First-principles data

HISS predicts that tetragonal MnCo4 in I4/m, #87 has a density of states within about 0.2 eV of the Fermi level of 0.319 states/eV per atom, a spin polarisation near the Fermi level of -38.37 % and a largest spin moment on one atom of 3.990 μB.

HSE06 hybrid DFT gives the (10-10) surface of HfIrIn in P-62m (22.1 Å film) a density of states within about 0.2 eV of the Fermi level of 0.178 states/eV per atom.

HSE06 hybrid DFT predicts that tetragonal Ir3RhAl4(100) in I4/mmm, #139 (8.4 Å film) has a density of states within about 0.2 eV of the Fermi level of 0.342 states/eV per atom.

MS-PBEl predicts that RhPdO2 delafossite(10-10) (3.5 Å film) has a density of states within about 0.2 eV of the Fermi level of 0.892 states/eV per atom.

optPBE-vdW predicts that a thin film exposing the (100) face of Mg4CuZn (about 13 Å thick, with In for the outermost Mg) has a density of states within about 0.2 eV of the Fermi level of 0.396 states/eV per atom.

DFT-LDA gives hexagonal TiPo(10-10) in P63/mmc, #194 (6.5 Å film) a density of states within about 0.2 eV of the Fermi level of 1.183 states/eV per atom.

HISS gives orthorhombic Mg4La2PtPd(010) in Amm2, #38 (10.7 Å film) a density of states within about 0.2 eV of the Fermi level of 0.610 states/eV per atom.

r2SCAN meta-GGA gives trigonal Pt2AuTe3(0001) in P-3m1, #164 (10.2 Å film) a density of states within about 0.2 eV of the Fermi level of 0.275 states/eV per atom.

HSEsol predicts that hexagonal YbNiAl(10-10) in P-62m, #189 (17.1 Å film) (remark: doubtful) has a density of states within about 0.2 eV of the Fermi level of 0.466 states/eV per atom.

SOGGA predicts that the (100) surface of Ir2Co in C2/m (14.0 Å film) has a density of states within about 0.2 eV of the Fermi level of 1.321 states/eV per atom, a spin polarisation near the Fermi level of -7.23 % and a largest spin moment on one atom of 1.596 μB.

r2SCAN meta-GGA predicts that tetragonal BaAuZn2Si(100) in I4mm, #107 (8.8 Å film) has a density of states within about 0.2 eV of the Fermi level of 0.438 states/eV per atom.

OFR2 gives trigonal Co2NiSi3 in P-3m1, #164 a density of states within about 0.2 eV of the Fermi level of 0.447 states/eV per atom.

DFT-LDA gives tetragonal Ti3Cu(110) in P4/mmm, #123 (4.0 Å film) a density of states within about 0.2 eV of the Fermi level of 1.477 states/eV per atom.

Experimentally, Ni3Fe (Cu3Au type, Pm-3m) has an ordered moment of 2.97 μB (for Fe, ordered, neutron diffraction). r2SCAN meta-GGA gives tetragonal Ni3Fe in P4/nmm, #129 a density of states within about 0.2 eV of the Fermi level of 1.032 states/eV per atom, a spin polarisation near the Fermi level of -71.65 % and a largest spin moment on one atom of 2.884 μB.

optPBE-vdW predicts that a thin film exposing the (0001) face of Ni2AgIn2 (about 10 Å thick (on the ordered crystal's own axes), with Bi for the outermost In) has a density of states within about 0.2 eV of the Fermi level of 0.525 states/eV per atom.

HSE06 hybrid DFT predicts that rhombohedral SrMg2Ag2Sn2(10-10) in R-3m, #166 (6.8 Å film) has a density of states within about 0.2 eV of the Fermi level of 0.388 states/eV per atom.